First-principles data

HSE06@PBE predicts that Ga3P2As (C222, orthorhombic) has a calculated band gap of 1.84 eV. WC gives kotoite-type Mg3B2O6 ((010)-plane biaxial strain: +0.75%) a calculated band gap of 5.26 eV. LDA predicts that Ta2Ag (I4/mcm, tetragonal) has a calculated band gap of 0.00 eV. PBEsol gives 2H-CuAlO2 (P63/mmc) (-1.5% uniaxial strain along [0001]) a calculated band gap of 2.10 eV.